Calculated properties

| Crystal | Method | Remark | Hf-Cl bond length in the transition state (breaking bond) [Å] | r(Cl···Si) of the newly forming bond in the transition structure [Å] | Imaginary frequency of the transition state (magnitude, rigid slab) [cm^-1] | q_Bader(ads) at the TS [e] | Change in forward activation energy on including zero-point energy [eV] |
|---|---|---|---|---|---|---|---|
| reaction HfCpCl3* + SiI3* → HfCpCl2* + SiClI3* on Si-terminated HfSi(210) (axes b < c < a) | rev-vdW-DF2 | the barrier may be too low, as DFT didn't follow the whole path | 3.31 | 2.63 | 50 | -0.99 | -0.03 |